formula & case & method & remark & mean Al ECoN & mean Al–ligand bond length [Å] & average Bader charge of Al [e] & distance between the two closest Al atoms [Å] & smallest separation between aluminum and a vacant oxygen site [Å] & average change in bond vectors far from the dopants [Å] \\
\hline
unsupported 6-cation-layer slab model of the rutile (P42/mnm) SnO$_{2}$ (110) surface & 2×1 lateral cell (43 Å²), no adsorbates, 2 substitutional Al at Sn sites and 1 V_O, dopants in the subsurface cation layer & r2SCAN+rVV10 & not checked against measurements & 4.9 & 1.887 & 2.51 & 3.25 & 2.35 & 0.01 \\